Relaxed structures from a DFT study of the reaction O-H* + AlMeCl2 → O-AlCl2* + CH4 (first ligand exchange) on hydroxylated monoclinic HfO2(-111), with 2.3 terminal OH and 2.3 bridging OH per nm²

They can include metastable forms, forms that only their symmetry keeps from distorting, and reference structures, such as a clean host or a free molecule. Many lattices were held, and may come from another functional. Learned potentials proposed many of the starting structures, and made any amorphous part.

A slab (1 Al, 1 C, 2 Cl, 15 H, 36 Hf and 78 O atoms), relaxed in r2SCAN+rVV10 with the first 45 atoms held:
133
Lattice="11.8704 0 0 -4.9449 11.0328 0 0 0 27.5" pbc="T T F"
H 5.751 0.775 6.004
H 0.148 4.439 6
H 6.411 8.122 6.001
O 6.536 0.742 6.556
O 0.933 4.409 6.553
O 7.196 8.091 6.554
H 7.313 2.317 6.789
H 1.708 5.995 6.787
H -3.897 9.674 6.787
O 7.827 3.063 7.194
O 2.221 6.74 7.193
O -3.384 10.418 7.194
O 10.59 0.437 7.717
O 4.985 4.115 7.717
O -0.62 7.793 7.717
O 4.18 0.523 7.891
O -1.425 4.201 7.891
O 4.84 7.878 7.891
O 1.743 1.992 8.309
Hf 9.5 2.307 8.263
O 8.008 5.67 8.308
Hf 3.895 5.984 8.263
O 2.403 9.348 8.307
Hf -1.71 9.662 8.263
Hf 6.26 0.164 8.485
O 8.253 0.694 8.528
Hf 3.756 2.563 8.468
Hf 0.655 3.841 8.484
O 2.648 4.372 8.528
Hf -1.849 6.241 8.467
Hf 6.92 7.519 8.484
O -2.957 8.05 8.527
Hf 4.416 9.918 8.467
Hf 0.508 0.409 8.787
Hf 6.774 4.087 8.787
Hf 1.168 7.764 8.787
O 5.817 2.115 9.188
O 0.213 5.793 9.187
O 6.478 9.47 9.187
O -0.555 2.245 9.378
O 5.71 5.923 9.378
O 0.105 9.6 9.378
O 8.502 3.201 9.728
O 2.897 6.879 9.728
O -2.708 10.556 9.728
O 3.697 2.759 10.43
O -1.909 6.45 10.439
O 4.364 10.12 10.435
O 6.604 0.144 10.787
O 1.003 3.826 10.782
O 7.285 7.515 10.799
O 0.21 0.289 10.943
O 6.475 3.982 10.937
O 0.861 7.661 10.942
Hf 5.493 1.978 11.287
Hf -0.124 5.664 11.309
Hf 6.154 9.332 11.289
Hf -0.267 2.277 11.535
Hf 5.999 5.965 11.534
O 4.222 0.413 11.622
O -1.383 4.083 11.606
O 4.883 7.774 11.597
Hf 0.38 9.636 11.587
O 9.627 1.672 11.668
Hf 8.512 3.484 11.748
O 4.024 5.372 11.671
Hf 2.899 7.182 11.745
O -1.599 9.034 11.685
Hf -2.688 10.851 11.752
Hf 8.355 0.117 11.976
Hf 2.755 3.809 11.961
Hf -2.824 7.449 12.014
O 1.773 1.79 12.347
O 2.413 9.165 12.347
O 8.039 5.47 12.357
O 7.229 1.941 12.49
O 1.633 5.639 12.486
O -3.977 9.306 12.549
O 4.555 3.023 12.819
O 5.208 10.337 12.847
O -1.068 6.653 12.871
O -0.283 2.534 13.56
O 6.009 6.264 13.563
O 0.319 9.86 13.632
O 8.795 3.482 13.893
O 3.214 7.206 13.896
O 2.42 3.693 14.035
O -2.379 10.869 13.952
O -3.147 7.349 14.139
O 3.089 11.024 14.068
Hf 1.465 1.706 14.489
Hf 7.735 5.333 14.48
Hf 2.103 9.04 14.485
Hf -3.633 9.321 14.723
O 5.589 1.417 14.754
Hf 7.589 1.922 14.802
Hf 4.489 3.258 14.774
O -0.013 5.051 14.751
Hf 1.982 5.611 14.779
O 6.276 8.769 14.845
Hf 5.133 10.576 14.804
Hf -1.102 6.824 14.915
O 0.905 7.435 14.924
O 0.241 0.102 14.986
Hf -1.268 3.444 15.035
O 6.508 3.778 14.967
Hf 4.989 7.154 15.02
Hf -0.596 10.919 15.166
O 9.667 1.554 15.405
O 4.071 5.275 15.382
O 3.253 1.765 15.483
O 9.492 5.248 15.526
O 3.925 9.014 15.548
O -1.646 8.931 15.621
O 1.169 10.063 16.046
O 0.422 2.707 16.076
O 6.671 6.342 16.094
H 0.945 3.463 16.474
H 1.65 10.766 16.547
H 7.23 6.986 16.555
O 7.323 1.385 16.736
O 1.742 4.941 16.68
O -3.747 8.869 16.825
H 2.517 4.904 17.248
H 8.097 1.393 17.306
H 7.407 9.083 17.43
Cl -0.785 6.92 17.519
Al -2.026 8.833 17.526
Cl -1.163 10.954 17.691
C -2.542 8.709 19.422
H -3.054 7.766 19.649
H -3.206 9.528 19.73
H -1.67 8.755 20.084

A slab (1 Al, 1 C, 2 Cl, 15 H, 36 Hf and 78 O atoms), relaxed in r2SCAN+rVV10 with the first 45 atoms held:
133
Lattice="11.8704 0 0 -4.9449 11.0328 0 0 0 27.5" pbc="T T F"
H 5.751 0.775 6.004
H 0.148 4.439 6
H 6.411 8.122 6.001
O 6.536 0.742 6.556
O 0.933 4.409 6.553
O 7.196 8.091 6.554
H 7.313 2.317 6.789
H 1.708 5.995 6.787
H -3.897 9.674 6.787
O 7.827 3.063 7.194
O 2.221 6.74 7.193
O -3.384 10.418 7.194
O 10.59 0.437 7.717
O 4.985 4.115 7.717
O -0.62 7.793 7.717
O 4.18 0.523 7.891
O -1.425 4.201 7.891
O 4.84 7.878 7.891
O 1.743 1.992 8.309
Hf 9.5 2.307 8.263
O 8.008 5.67 8.308
Hf 3.895 5.984 8.263
O 2.403 9.348 8.307
Hf -1.71 9.662 8.263
Hf 6.26 0.164 8.485
O 8.253 0.694 8.528
Hf 3.756 2.563 8.468
Hf 0.655 3.841 8.484
O 2.648 4.372 8.528
Hf -1.849 6.241 8.467
Hf 6.92 7.519 8.484
O -2.957 8.05 8.527
Hf 4.416 9.918 8.467
Hf 0.508 0.409 8.787
Hf 6.774 4.087 8.787
Hf 1.168 7.764 8.787
O 5.817 2.115 9.188
O 0.213 5.793 9.187
O 6.478 9.47 9.187
O -0.555 2.245 9.378
O 5.71 5.923 9.378
O 0.105 9.6 9.378
O 8.502 3.201 9.728
O 2.897 6.879 9.728
O -2.708 10.556 9.728
O 3.698 2.76 10.432
O -1.905 6.45 10.439
O 4.358 10.119 10.433
O 6.605 0.147 10.783
O 1.006 3.823 10.782
O 7.278 7.505 10.791
O 0.209 0.296 10.939
O 6.475 3.98 10.936
O 0.864 7.658 10.941
Hf 5.492 1.978 11.289
Hf -0.115 5.656 11.294
Hf 6.151 9.333 11.29
Hf -0.268 2.275 11.538
Hf 5.997 5.961 11.54
O 4.223 0.414 11.627
O -1.38 4.087 11.609
O 4.884 7.771 11.61
Hf 0.387 9.638 11.572
O 9.624 1.681 11.667
Hf 8.512 3.492 11.749
O 4.019 5.367 11.668
Hf 2.901 7.178 11.748
O -1.586 9.034 11.691
Hf -2.693 10.844 11.757
Hf 8.356 0.12 11.976
Hf 2.756 3.802 11.971
Hf -2.84 7.464 12.003
O 1.776 1.786 12.357
O 8.037 5.475 12.359
O 2.417 9.159 12.355
O 7.231 1.946 12.496
O 1.632 5.632 12.493
O -3.974 9.304 12.505
O 4.558 3.025 12.828
O 5.2 10.362 12.835
O -1.056 6.657 12.856
O -0.278 2.53 13.565
O 5.987 6.222 13.574
O 0.356 9.901 13.612
O 8.796 3.498 13.898
O 3.204 7.202 13.907
O -2.399 10.864 13.974
O 2.427 3.678 14.054
O -3.151 7.341 14.113
O 3.086 11.024 14.075
Hf 1.468 1.689 14.5
Hf 7.735 5.356 14.495
Hf 2.107 9.041 14.499
O 5.597 1.423 14.738
O 0.003 5.04 14.741
O 6.232 8.759 14.721
Hf 7.594 1.936 14.796
Hf 4.494 3.254 14.786
Hf 1.996 5.604 14.792
Hf -1.083 6.801 14.844
Hf -3.694 9.299 14.776
Hf 5.121 10.577 14.799
O 0.211 0.108 14.972
Hf -1.267 3.438 15.035
O 6.513 3.785 14.999
Hf 4.991 7.152 15.03
O 0.912 7.427 14.977
Hf -0.579 10.917 15.119
O 9.655 1.567 15.408
O 4.064 5.265 15.402
O 3.269 1.742 15.52
O -2.351 5.262 15.53
O -1.478 8.897 15.455
O 3.918 9.016 15.561
O 0.421 2.702 16.086
O 6.696 6.415 16.089
O 1.144 10.083 16.066
H 0.94 3.458 16.485
H 7.223 7.135 16.507
H 1.646 10.812 16.519
O 7.306 1.363 16.727
O 1.716 4.968 16.704
O -3.716 8.786 16.721
Al -2.053 8.813 17.149
H 8.084 1.348 17.293
H 2.491 4.933 17.273
Cl -1.054 7.035 17.796
Cl -1.351 10.752 17.819
H -3.737 8.739 19.285
H -2.151 8.814 20.133
C -3.229 8.701 20.251
H -3.434 7.74 20.721
H -3.603 9.511 20.876

A slab (1 Al, 1 C, 2 Cl, 15 H, 36 Hf and 78 O atoms), relaxed in r2SCAN+rVV10 with the first 45 atoms held:
133
Lattice="11.8704 0 0 -4.9449 11.0328 0 0 0 27.5" pbc="T T F"
H 5.751 0.775 6.004
H 0.148 4.439 6
H 6.411 8.122 6.001
O 6.536 0.742 6.556
O 0.933 4.409 6.553
O 7.196 8.091 6.554
H 7.313 2.317 6.789
H 1.708 5.995 6.787
H -3.897 9.674 6.787
O 7.827 3.063 7.194
O 2.221 6.74 7.193
O -3.384 10.418 7.194
O 10.59 0.437 7.717
O 4.985 4.115 7.717
O -0.62 7.793 7.717
O 4.18 0.523 7.891
O -1.425 4.201 7.891
O 4.84 7.878 7.891
O 1.743 1.992 8.309
Hf 9.5 2.307 8.263
O 8.008 5.67 8.308
Hf 3.895 5.984 8.263
O 2.403 9.348 8.307
Hf -1.71 9.662 8.263
Hf 6.26 0.164 8.485
O 8.253 0.694 8.528
Hf 3.756 2.563 8.468
Hf 0.655 3.841 8.484
O 2.648 4.372 8.528
Hf -1.849 6.241 8.467
Hf 6.92 7.519 8.484
O -2.957 8.05 8.527
Hf 4.416 9.918 8.467
Hf 0.508 0.409 8.787
Hf 6.774 4.087 8.787
Hf 1.168 7.764 8.787
O 5.817 2.115 9.188
O 0.213 5.793 9.187
O 6.478 9.47 9.187
O -0.555 2.245 9.378
O 5.71 5.923 9.378
O 0.105 9.6 9.378
O 8.502 3.201 9.728
O 2.897 6.879 9.728
O -2.708 10.556 9.728
O 3.697 2.758 10.429
O -1.909 6.45 10.439
O 4.365 10.121 10.435
O 6.603 0.143 10.786
O 1.003 3.826 10.781
O 7.285 7.516 10.799
O 0.21 0.288 10.943
O 6.475 3.982 10.936
O 0.861 7.661 10.942
Hf 5.493 1.977 11.287
Hf -0.124 5.664 11.308
Hf 6.154 9.333 11.289
Hf -0.267 2.277 11.535
Hf 5.999 5.965 11.534
O 4.222 0.412 11.621
O -1.383 4.083 11.604
O 4.883 7.774 11.595
Hf 0.38 9.636 11.586
O 9.627 1.672 11.666
Hf 8.513 3.483 11.748
O 4.024 5.372 11.669
Hf 2.899 7.182 11.745
O -1.599 9.034 11.683
Hf -2.688 10.851 11.752
Hf 8.354 0.117 11.975
Hf 2.755 3.81 11.96
Hf -2.824 7.45 12.014
O 1.773 1.789 12.347
O 2.413 9.165 12.347
O 8.039 5.469 12.357
O 7.229 1.941 12.487
O 1.633 5.639 12.485
O -3.977 9.306 12.551
O 4.555 3.023 12.818
O 5.208 10.336 12.849
O -1.067 6.654 12.871
O -0.283 2.535 13.56
O 6.009 6.267 13.563
O 0.318 9.86 13.632
O 8.795 3.481 13.893
O 3.214 7.206 13.896
O 2.419 3.693 14.033
O -2.378 10.869 13.953
O -3.147 7.349 14.141
O 3.089 11.025 14.068
Hf 1.465 1.706 14.489
Hf 7.735 5.333 14.479
Hf 2.104 9.04 14.485
O -0.013 5.051 14.748
Hf -3.632 9.321 14.726
O 5.589 1.416 14.75
Hf 7.589 1.922 14.804
Hf 4.489 3.258 14.773
Hf 1.983 5.61 14.779
Hf 5.133 10.576 14.805
Hf -1.101 6.824 14.914
O 0.906 7.434 14.924
O 6.277 8.769 14.85
O 0.24 0.103 14.982
Hf -1.268 3.444 15.035
O 6.508 3.778 14.964
Hf 4.99 7.154 15.021
Hf -0.596 10.919 15.165
O 9.668 1.554 15.406
O 4.071 5.274 15.379
O 3.253 1.765 15.482
O 9.493 5.247 15.524
O 3.924 9.014 15.548
O -1.644 8.931 15.623
O 1.169 10.062 16.046
O 0.422 2.706 16.076
O 6.67 6.339 16.096
H 0.945 3.462 16.476
H 7.229 6.98 16.562
H 1.647 10.759 16.554
O 7.319 1.393 16.739
O 1.743 4.937 16.679
O -3.742 8.873 16.831
H 8.088 1.405 17.316
H 2.514 4.901 17.252
H 7.412 9.086 17.436
Cl -0.787 6.918 17.52
Al -2.021 8.835 17.529
Cl -1.161 10.958 17.69
C -2.521 8.714 19.431
H -3.059 7.785 19.658
H -3.152 9.551 19.758
H -1.638 8.725 20.08

A slab (1 Al, 1 C, 2 Cl, 15 H, 36 Hf and 78 O atoms), relaxed in r2SCAN+rVV10 with the first 45 atoms held:
133
Lattice="11.8704 0 0 -4.9449 11.0328 0 0 0 27.5" pbc="T T F"
H 5.751 0.775 6.004
H 0.148 4.439 6
H 6.411 8.122 6.001
O 6.536 0.742 6.556
O 0.933 4.409 6.553
O 7.196 8.091 6.554
H 7.313 2.317 6.789
H 1.708 5.995 6.787
H -3.897 9.674 6.787
O 7.827 3.063 7.194
O 2.221 6.74 7.193
O -3.384 10.418 7.194
O 10.59 0.437 7.717
O 4.985 4.115 7.717
O -0.62 7.793 7.717
O 4.18 0.523 7.891
O -1.425 4.201 7.891
O 4.84 7.878 7.891
O 1.743 1.992 8.309
Hf 9.5 2.307 8.263
O 8.008 5.67 8.308
Hf 3.895 5.984 8.263
O 2.403 9.348 8.307
Hf -1.71 9.662 8.263
Hf 6.26 0.164 8.485
O 8.253 0.694 8.528
Hf 3.756 2.563 8.468
Hf 0.655 3.841 8.484
O 2.648 4.372 8.528
Hf -1.849 6.241 8.467
Hf 6.92 7.519 8.484
O -2.957 8.05 8.527
Hf 4.416 9.918 8.467
Hf 0.508 0.409 8.787
Hf 6.774 4.087 8.787
Hf 1.168 7.764 8.787
O 5.817 2.115 9.188
O 0.213 5.793 9.187
O 6.478 9.47 9.187
O -0.555 2.245 9.378
O 5.71 5.923 9.378
O 0.105 9.6 9.378
O 8.502 3.201 9.728
O 2.897 6.879 9.728
O -2.708 10.556 9.728
O 3.698 2.758 10.428
O -1.907 6.456 10.439
O 4.365 10.127 10.436
O 6.606 0.142 10.787
O 1.003 3.826 10.779
O 7.286 7.518 10.798
O 0.209 0.289 10.944
O 6.475 3.982 10.937
O 0.861 7.662 10.941
Hf 5.497 1.976 11.285
Hf -0.125 5.664 11.307
Hf 6.152 9.334 11.288
Hf -0.269 2.279 11.536
Hf 6.001 5.968 11.534
O 4.223 0.411 11.618
O -1.387 4.084 11.595
O 4.882 7.773 11.587
Hf 0.381 9.636 11.586
O 9.627 1.673 11.676
O 4.027 5.368 11.674
Hf 2.901 7.179 11.742
O -1.596 9.035 11.688
Hf 8.511 3.484 11.751
Hf -2.688 10.851 11.752
Hf 8.353 0.12 11.985
Hf 2.754 3.808 11.956
Hf -2.824 7.451 12.015
O 1.774 1.789 12.343
O 2.416 9.163 12.343
O 8.04 5.474 12.355
O 7.227 1.941 12.493
O 1.633 5.638 12.482
O -3.977 9.307 12.552
O 4.55 3.008 12.815
O -1.068 6.652 12.872
O 5.201 10.327 12.852
O -0.27 2.562 13.556
O 6.015 6.28 13.562
O 0.331 9.872 13.637
O 8.797 3.495 13.896
O 3.22 7.203 13.891
O -2.37 10.871 13.949
O 2.422 3.696 14.03
O -3.139 7.356 14.144
O 3.078 11.019 14.082
Hf 1.463 1.71 14.485
Hf 7.74 5.338 14.479
Hf 2.12 9.03 14.472
Hf -3.629 9.326 14.728
O 5.597 1.425 14.804
Hf 7.608 1.934 14.823
Hf 4.488 3.262 14.763
O -0.011 5.052 14.754
Hf 1.983 5.609 14.778
Hf 5.134 10.574 14.808
O 6.5 3.79 14.934
Hf -1.097 6.823 14.914
O 0.908 7.433 14.914
O 6.285 8.767 14.865
O 0.245 0.104 14.967
Hf -1.269 3.442 15.044
Hf 4.994 7.154 15.025
Hf -0.594 10.923 15.161
O 9.691 1.536 15.341
O 4.073 5.274 15.379
O 3.25 1.766 15.48
O 9.497 5.253 15.527
O -1.637 8.949 15.633
O 3.923 9.003 15.551
O 1.174 10.031 16.046
O 0.425 2.703 16.076
O 6.671 6.335 16.102
H 0.947 3.457 16.48
H 7.229 6.972 16.574
O 1.745 4.941 16.679
H 1.669 10.586 16.668
O 7.489 1.669 16.798
O -3.731 8.903 16.839
H 2.518 4.91 17.25
H 6.709 1.879 17.319
H 7.42 9.114 17.442
Cl -0.787 6.929 17.524
Al -2.009 8.851 17.53
Cl -1.095 10.979 17.701
C -2.501 8.761 19.434
H -3.053 7.843 19.669
H -3.118 9.611 19.753
H -1.617 8.762 20.081

A slab (1 Al, 1 C, 2 Cl, 15 H, 36 Hf and 78 O atoms), relaxed in r2SCAN+rVV10 with the first 45 atoms held:
133
Lattice="11.8704 0 0 -4.9449 11.0328 0 0 0 27.5" pbc="T T F"
H 5.751 0.775 6.004
H 0.148 4.439 6
H 6.411 8.122 6.001
O 6.536 0.742 6.556
O 0.933 4.409 6.553
O 7.196 8.091 6.554
H 7.313 2.317 6.789
H 1.708 5.995 6.787
H -3.897 9.674 6.787
O 7.827 3.063 7.194
O 2.221 6.74 7.193
O -3.384 10.418 7.194
O 10.59 0.437 7.717
O 4.985 4.115 7.717
O -0.62 7.793 7.717
O 4.18 0.523 7.891
O -1.425 4.201 7.891
O 4.84 7.878 7.891
O 1.743 1.992 8.309
Hf 9.5 2.307 8.263
O 8.008 5.67 8.308
Hf 3.895 5.984 8.263
O 2.403 9.348 8.307
Hf -1.71 9.662 8.263
Hf 6.26 0.164 8.485
O 8.253 0.694 8.528
Hf 3.756 2.563 8.468
Hf 0.655 3.841 8.484
O 2.648 4.372 8.528
Hf -1.849 6.241 8.467
Hf 6.92 7.519 8.484
O -2.957 8.05 8.527
Hf 4.416 9.918 8.467
Hf 0.508 0.409 8.787
Hf 6.774 4.087 8.787
Hf 1.168 7.764 8.787
O 5.817 2.115 9.188
O 0.213 5.793 9.187
O 6.478 9.47 9.187
O -0.555 2.245 9.378
O 5.71 5.923 9.378
O 0.105 9.6 9.378
O 8.502 3.201 9.728
O 2.897 6.879 9.728
O -2.708 10.556 9.728
O 3.713 2.784 10.443
O -1.9 6.454 10.426
O 4.359 10.132 10.433
O 6.613 0.173 10.795
O 1.02 3.824 10.796
O 7.272 7.505 10.769
O 0.202 0.3 10.938
O 6.471 3.966 10.944
O 0.867 7.667 10.944
Hf 5.478 1.99 11.311
Hf -0.103 5.659 11.285
Hf 6.154 9.331 11.285
Hf -0.268 2.282 11.536
Hf 5.998 5.957 11.537
O 4.212 0.412 11.574
O -1.383 4.091 11.576
O 4.881 7.77 11.584
Hf 0.389 9.661 11.584
O 9.612 1.686 11.683
Hf 8.516 3.505 11.738
O 4.03 5.352 11.706
Hf 2.904 7.18 11.745
O -1.569 9.041 11.718
Hf -2.697 10.846 11.759
Hf 8.357 0.112 11.98
Hf 2.773 3.783 12.009
Hf -2.852 7.475 11.969
O 8.035 5.475 12.325
O 2.422 9.169 12.339
O 1.77 1.791 12.351
O 1.638 5.639 12.491
O -3.976 9.299 12.484
O 7.228 1.947 12.563
O -1.072 6.662 12.817
O 5.193 10.353 12.834
O 4.551 2.911 12.917
O 6.002 6.268 13.548
O -0.281 2.552 13.56
O 0.456 10.085 13.626
O 8.858 3.549 13.89
O 3.199 7.245 13.894
O -2.421 10.852 13.933
O 8.034 0.007 14.109
O 2.415 3.7 14.081
O -3.201 7.317 14.053
Hf 1.467 1.681 14.479
Hf 7.735 5.386 14.477
Hf 2.136 9.053 14.489
Hf 7.699 1.984 14.716
O -0.003 5.072 14.707
O 6.263 8.757 14.7
O 6.497 3.776 14.754
Hf 1.981 5.639 14.766
Hf -1.128 6.877 14.775
Hf -3.614 9.274 14.79
Hf 5.173 10.559 14.795
Hf 4.477 3.329 14.913
O 0.893 7.454 14.936
O 0.237 0.097 14.989
Hf -1.224 3.503 15.036
Hf 5.013 7.184 15.014
O -1.529 8.86 15.25
Hf -0.684 10.795 15.195
O 3.308 1.69 15.339
O 4.044 5.315 15.341
O 9.664 1.562 15.365
O 5.766 1.415 15.515
O -2.34 5.334 15.557
O 3.94 9.021 15.563
O 0.436 2.725 16.081
O 6.677 6.382 16.065
O 1.123 9.918 16.114
H 0.957 3.478 16.479
H 7.209 7.104 16.501
O 1.704 5.037 16.693
O 7.981 8.656 16.692
O 7.694 2.383 16.84
H 0.969 9.432 16.931
Al 6.103 1.634 17.307
H 8.482 2.1 17.312
H 2.476 4.957 17.264
H -3.174 8.818 17.319
Cl 4.765 3.36 17.628
Cl -1.43 10.797 17.566
H 2.328 10.808 18.602
C 6.537 0.548 18.856
H 5.683 0.059 19.323
H 7.006 1.187 19.615

A slab (1 Al, 1 C, 2 Cl, 15 H, 36 Hf and 78 O atoms), relaxed in r2SCAN+rVV10 with the first 45 atoms held:
133
Lattice="11.8704 0 0 -4.9449 11.0328 0 0 0 27.5" pbc="T T F"
H 5.751 0.775 6.004
H 0.148 4.439 6
H 6.411 8.122 6.001
O 6.536 0.742 6.556
O 0.933 4.409 6.553
O 7.196 8.091 6.554
H 7.313 2.317 6.789
H 1.708 5.995 6.787
H -3.897 9.674 6.787
O 7.827 3.063 7.194
O 2.221 6.74 7.193
O -3.384 10.418 7.194
O 10.59 0.437 7.717
O 4.985 4.115 7.717
O -0.62 7.793 7.717
O 4.18 0.523 7.891
O -1.425 4.201 7.891
O 4.84 7.878 7.891
O 1.743 1.992 8.309
Hf 9.5 2.307 8.263
O 8.008 5.67 8.308
Hf 3.895 5.984 8.263
O 2.403 9.348 8.307
Hf -1.71 9.662 8.263
Hf 6.26 0.164 8.485
O 8.253 0.694 8.528
Hf 3.756 2.563 8.468
Hf 0.655 3.841 8.484
O 2.648 4.372 8.528
Hf -1.849 6.241 8.467
Hf 6.92 7.519 8.484
O -2.957 8.05 8.527
Hf 4.416 9.918 8.467
Hf 0.508 0.409 8.787
Hf 6.774 4.087 8.787
Hf 1.168 7.764 8.787
O 5.817 2.116 9.188
O 0.213 5.793 9.187
O 6.478 9.47 9.187
O -0.556 2.245 9.378
O 5.71 5.923 9.378
O 0.104 9.6 9.378
O 8.502 3.201 9.728
O 2.897 6.879 9.728
O -2.708 10.556 9.728
O 3.696 2.758 10.429
O -1.909 6.45 10.439
O 4.365 10.121 10.434
O 6.603 0.142 10.785
O 1.003 3.826 10.781
O 7.285 7.516 10.799
O 0.21 0.288 10.943
O 6.475 3.982 10.936
O 0.86 7.661 10.942
Hf 5.493 1.977 11.287
Hf -0.124 5.664 11.308
Hf 6.154 9.333 11.289
Hf -0.268 2.277 11.535
Hf 5.999 5.965 11.534
O 4.222 0.412 11.621
O -1.384 4.083 11.604
O 4.883 7.773 11.596
Hf 0.38 9.635 11.587
O 9.627 1.672 11.667
Hf 8.512 3.483 11.748
O 4.024 5.372 11.67
Hf 2.899 7.182 11.745
O -1.6 9.034 11.684
Hf -2.689 10.851 11.752
Hf 8.354 0.117 11.975
Hf 2.755 3.809 11.961
Hf -2.824 7.449 12.014
O 1.773 1.789 12.347
O 2.413 9.165 12.348
O 8.039 5.469 12.357
O 7.229 1.94 12.487
O 1.633 5.639 12.485
O -3.977 9.305 12.551
O 4.554 3.023 12.818
O 5.208 10.336 12.848
O -1.068 6.654 12.871
O -0.283 2.536 13.56
O 6.009 6.266 13.564
O 0.318 9.86 13.632
O 8.795 3.481 13.893
O 3.214 7.206 13.896
O 2.419 3.692 14.034
O -2.379 10.869 13.952
O -3.147 7.349 14.141
O 3.089 11.025 14.068
Hf 1.465 1.706 14.489
Hf 7.735 5.332 14.48
Hf 2.104 9.04 14.485
O -0.013 5.051 14.75
Hf -3.633 9.321 14.725
O 5.589 1.416 14.752
Hf 7.588 1.922 14.804
Hf 4.489 3.258 14.773
Hf 1.982 5.61 14.78
Hf 5.133 10.576 14.805
Hf -1.102 6.824 14.915
O 0.906 7.434 14.926
O 6.276 8.769 14.851
O 0.239 0.103 14.982
Hf -1.269 3.444 15.035
O 6.508 3.778 14.965
Hf 4.989 7.154 15.021
Hf -0.596 10.918 15.166
O 9.667 1.554 15.406
O 4.07 5.274 15.379
O 3.253 1.765 15.483
O 9.493 5.247 15.525
O 3.924 9.014 15.548
O -1.646 8.932 15.623
O 1.168 10.062 16.047
O 0.421 2.707 16.075
O 6.669 6.338 16.096
H 0.945 3.462 16.476
H 7.229 6.979 16.562
H 1.647 10.76 16.553
O 7.319 1.393 16.738
O 1.742 4.938 16.68
O -3.745 8.875 16.828
H 8.089 1.402 17.314
H 2.514 4.901 17.251
H 7.408 9.083 17.434
Cl -0.791 6.918 17.52
Al -2.025 8.835 17.529
Cl -1.163 10.956 17.692
C -2.535 8.711 19.427
H -3.076 7.782 19.646
H -3.169 9.548 19.75
H -1.657 8.718 20.081
